Simulation summary

At the r2SCAN+rVV10 level, an O atom (in C5HF6O2, which has no bond to the surface; bonded to C; accepting 2 H bonds from O; one of 2 alike) of reacted hexafluoroacetylacetone (enol) (split into C5HF6O2 (with no bond to the surface) and H (on O)) on GaN(0001) with 75% OH and 25% H2O on the top-layer Ga sites (adsorbed at an areal density of 0.95/nm²) (remark: the slab has an unscreened polarization field; the surface is metastable, as it has a lower form; other products may be lower) shows a bond length O-C of 1.24 Å, a shortest hydrogen-bond length from H to its acceptor (accepted from O) of 1.69 Å and a height above the adsorbate-free surface's top heavy atom of 1.7 Å.

According to r2SCAN+rVV10, an O atom (bonded to C and Al, and to Si of the surface) of intact adsorbed AlMe2(OiPr) on pristine NiSi(010) in the Pnma setting with b as the smallest lattice parameter (adsorbed at an areal density of 0.44/nm²) (remark: the thin slab distorts; the surface is metastable, as it has a lower form; at best metastable, as a reacted form is lower) has a bond length O-C of 1.48 Å, a bond length O-Al of 1.90 Å, a bond length O-Si (to the surface) of 1.75 Å and a height above the adsorbate-free surface's top heavy atom of 1.7 Å.

At the r2SCAN+rVV10 level, an O atom (in C6H5CoO; bonded to C) of the adsorbed product of the step CoCp(CO)2 → Co(C5H5)(CO)* + CO* on bare Cu(111) (coverage 1.14 per nm²) (remark: not fully relaxed in its magnetic state; the product may have lower forms) shows a bond length O-C of 1.17 Å and a height above the adsorbate-free surface's top heavy atom of 2.6 Å.

At the r2SCAN+rVV10 level, an O atom (bonded to C, and to Mo of the surface; one of 2 alike) of intact adsorbed dicobalt hexacarbonyl tert-butylacetylene on bare Mo(110) (coverage 0.65 per nm²) (remark: partly dissociated, with a bond stretched by over 18%) shows a bond length O-C of 1.28 Å, a bond length O-Mo (to the surface) of 2.12 Å and a height above the adsorbate-free surface's top heavy atom of 2.2 Å.

According to r2SCAN+rVV10, an O atom (in C6O6W; bonded to C, and to Hf of the surface) of reacted W(CO)6 (turned into C6H2NO6W (with NH2 from the slab, on Hf)) on aminated monoclinic HfO2(001) (bridging NH2: 3.8 nm⁻², bridging OH: 3.8 nm⁻²) (adsorbed at an areal density of 0.95/nm²) (remark: the surface is metastable, as it has a lower form; other products may be lower) has a bond length O-C of 1.17 Å, a bond length O-Hf (to the surface) of 2.57 Å and a height above the adsorbate-free surface's top heavy atom of 1.0 Å.

At the r2SCAN+rVV10 level, an O atom (bonded to C, and to Ru of the surface; one of 3 alike) of intact adsorbed Cr(CO)6 on Ru(0001), with a quarter layer of O in hcp hollows (2×2) (coverage 0.99 per nm²) (remark: at best metastable, as a reacted form is lower) shows a bond length O-C of 1.24 Å, a bond length O-Ru (to the surface) of 2.12 Å and a height above the adsorbate-free surface's top heavy atom of 0.9 Å.

According to r2SCAN+rVV10, an O atom (in C3NiO3; bonded to C) of the adsorbed product of the step Ni(CO)4 → Ni(CO)3* + CO* on pristine tungsten (110) substrate (adsorbed at an areal density of 0.88/nm²) (remark: the product may have lower forms) has a bond length O-C of 1.14 Å and a height above the adsorbate-free surface's top heavy atom of 4.7 Å.

According to r2SCAN+rVV10, an O atom (in C13H17HfO; bonded to C and Hf) of reacted Hf(MeCp)2Me(OMe) (split into C13H17ClHfO (with Cl from the slab, with no bond to the surface) and CH3 (on Si)) on Cl-terminated Si(100)-(2×1) (one Cl per dimer atom) (adsorbed at an areal density of 0.42/nm²) (remark: other products may be lower) has a bond length O-C of 1.40 Å, a bond length O-Hf of 1.94 Å and a height above the adsorbate-free surface's top heavy atom of 5.6 Å.

At the r2SCAN+rVV10 level, an O atom (bonded to C and Si; one of 2 alike) of intact adsorbed (3-aminopropyl)triethoxysilane on amorphous Al2O3 with 7.2 OH per nm² (coverage 0.45 per nm²) (remark: one small patch, and a learned potential made the glass; the surface is metastable, as it has a lower form) shows a bond length O-C of 1.43 Å, a bond length O-Si of 1.62 Å and a height above the adsorbate-free surface's top heavy atom of 2.1 Å.

According to r2SCAN+rVV10, an O atom (bonded to C and Al; accepting an H bond from O; one of 2 alike) of intact adsorbed Al(OEt)3 on (101) surface of α-cristobalite SiO2 with a single-silanol density of 4.9 nm⁻² (adsorbed at an areal density of 0.61/nm²) has a bond length O-C of 1.43 Å, a bond length O-Al of 1.73 Å, a hydrogen-bond length from H to its acceptor (accepted from O) of 1.74 Å and a height above the adsorbate-free surface's top heavy atom of 1.3 Å.

At the r2SCAN+rVV10 level, an O atom (bonded to C; one of 3 alike) of intact adsorbed Co(CO)3(NO) on pristine rhodium (111) substrate (adsorbed at an areal density of 1.01/nm²) (remark: at best metastable, as a reacted form is lower) shows a bond length O-C of 1.17 Å and a height above the adsorbate-free surface's top heavy atom of 2.9 Å.

According to r2SCAN+rVV10, an O atom (bonded to C, and to Ga of the surface; accepting an H bond from O) of intact adsorbed HCOOH on hydroxylated β-Ga2O3(010) (5.8 terminal OH/nm², 5.8 bridging OH/nm²) (adsorbed at an areal density of 0.73/nm²) (remark: partly dissociated, with a bond stretched by over 18%; at best metastable, as a reacted form is lower) has a bond length O-C of 1.25 Å, a bond length O-Ga (to the surface) of 2.12 Å, a hydrogen-bond length from H to its acceptor (accepted from O) of 1.92 Å and a height above the adsorbate-free surface's top heavy atom of -0.4 Å.

According to r2SCAN+rVV10, an O atom (in C2H3O2, which has no bond to the surface; bonded to C; accepting 3 H bonds from N; one of 2 alike) of reacted acetic acid (split into C2H3O2 (with no bond to the surface) and H (on N)) on AlN(10-10) with 1 ML of NH2 on Al and 1 ML of H on N (1 ML = one per top-layer atom of that element) (adsorbed at an areal density of 1.08/nm²) (remark: other products may be lower) has a bond length O-C of 1.26 Å, a shortest hydrogen-bond length from H to its acceptor (accepted from N) of 2.08 Å and a height above the adsorbate-free surface's top heavy atom of 0.9 Å.

At the r2SCAN+rVV10 level, an O atom (bonded to C and Ti) of intact adsorbed Ti(OiPr)4 on pristine iridium (111) substrate (adsorbed at an areal density of 0.63/nm²) shows a bond length O-C of 1.42 Å, a bond length O-Ti of 1.79 Å and a height above the adsorbate-free surface's top heavy atom of 4.4 Å.